At the LAK on r2SCAN geometries level, an In atom (bonded to 5 O; 2.63 Å from the defect) at interstitial H (charge +1; as a hydroxyl; nearest metals In at 2.6 Å, In at 2.6 Å, Ga at 2.8 Å, Zn at 3.4 Å and In at 3.5 Å) in low-density amorphous InGaZnO4 (4.75 g/cm³) (remark: such values missed their lab check, which had only other elements; a learned potential made the glass; the sign means little, as η is near 1) shows a nuclear quadrupole interaction constant C_Q(¹¹⁵In) of -141 MHz.